Computed values

Task: estimate the DFT-r2SCAN result for vacancy-mediated Mg diffusion in Ti₅Si₃ in P6₃/mcm (Ti-site substitutional–vacancy pair, vacancy also on the Ti site) (remark: a structure wasn't relaxed in its final electronic state).
Answer: magnetic moment of Mg in the lowest-energy state 0 Bohr magnetons, relaxation volume in the lowest-energy state -1.9 Å^3, shortest Mg-Si distance in the lowest-energy state 2.60 angstrom and shortest Mg-Ti distance in the lowest-energy state 3.13 angstrom